DFT results

- cubic InCoFeZr (#216): PBEsol elastic constant C44 99.37 GPa, Poisson's ratio (Hill average) 0.276, longitudinal speed of sound in a polycrystal 5.754 km/s, transverse speed of sound in a polycrystal 3.203 km/s, elastic Debye temperature 433.5 K
- trigonal AlGaIn2P4 (#156): GFN1-xTB (tight binding) elastic constant C44 23.97 GPa, Poisson's ratio (Hill average) 0.313, Vickers hardness (empirical estimate) 4.526 GPa, longitudinal speed of sound in a polycrystal 5.311 km/s, transverse speed of sound in a polycrystal 2.770 km/s, elastic Debye temperature 320.2 K
- tetragonal Pt3Co (#123): EAM (force field) elastic constant C44 93.18 GPa, Poisson's ratio (Hill average) 0.376, longitudinal speed of sound in a polycrystal 4.327 km/s, transverse speed of sound in a polycrystal 1.929 km/s, elastic Debye temperature 269.0 K
- trigonal Tl2NiF6 (#164): PET-MAD-S 1.6 (machine-learned potential) elastic constant C44 8.66 GPa, Poisson's ratio (Hill average) 0.338, longitudinal speed of sound in a polycrystal 2.433 km/s, transverse speed of sound in a polycrystal 1.203 km/s, elastic Debye temperature 163.4 K